Computed values

The nearest metal to an H on metal at interstitial H (charge -1) in amorphous Ga-Zn oxide (Ga:Zn = 1:1) was studied in DFT-r2SCAN (remark: such values missed their lab check; a learned potential made the glass; some sites aren't minima in HSE06; some sites include a lasting rearrangement of the glass; most sites probably have a lower form), where its ⁶⁷Zn nuclear quadrupole coupling constant C_Q (mean absolute value, 25 sites with Zn in that position) equals 22.9 MHz, its ⁶⁷Zn NMR quadrupolar coupling magnitude abs(C_Q), lowest of 25 Zn sites equals 12.5 MHz, its largest absolute ⁶⁷Zn quadrupole coupling constant C_Q among 25 sites occupied by Zn equals 35.1 MHz, its ⁶⁷Zn NQCC (C_Q) magnitude scatter (1σ, N = 25 Zn sites) equals 5.9 MHz, its ⁶⁷Zn NQCC magnitude abs(C_Q), averaged over the 17 sites where it is bonded to 3 O and 1 H equals 23.7 MHz and its ⁶⁷Zn NQCC magnitude abs(C_Q), averaged over the 8 sites where it is bonded to 4 O and 1 H equals 21.2 MHz. The metal atom (of those within 4 Å) whose 1s level changes most at an O vacancy (charge +2) in amorphous Ga-Zn oxide (Ga:Zn = 1:5) was studied in DFT-r2SCAN (remark: such values missed their lab check; a learned potential made the glass; some sites include a lasting rearrangement of the glass), where its ⁶⁷Zn nuclear quadrupole coupling constant C_Q (mean absolute value, 25 sites with Zn in that position) equals 48.7 MHz, its ⁶⁷Zn NMR quadrupolar coupling magnitude abs(C_Q), lowest of 25 Zn sites equals 17.0 MHz, its largest absolute ⁶⁷Zn quadrupole coupling constant C_Q among 25 sites occupied by Zn equals 63.3 MHz, its ⁶⁷Zn NQCC (C_Q) magnitude scatter (1σ, N = 25 Zn sites) equals 10.7 MHz, its mean magnitude of the nuclear quadrupole coupling constant C_Q of ⁶⁷Zn over the 18 sites bonded to 3 O equals 52.2 MHz and its mean magnitude of the nuclear quadrupole coupling constant C_Q of ⁶⁷Zn over the 5 sites bonded to 4 O equals 30.5 MHz.